Computed values

CuNiLaSi2 [No. 129], +1% biaxial strain in the (001) plane by r2SCAN => density of states within about 0.2 eV of the Fermi energy 0.379 states/eV per atom, energy relative to the unstrained structure 1.909 meV/atom, half-trace of the in-plane stress tensor (compression negative) 1.861 GPa
Fe6PbSi [R-3m] by BEEF-vdW => density of states within about 0.2 eV of the Fermi energy 0.815 states/eV per atom, spin polarization near the Fermi level -20.86 %, largest local spin magnetic moment μ_spin 2.469 Bohr magnetons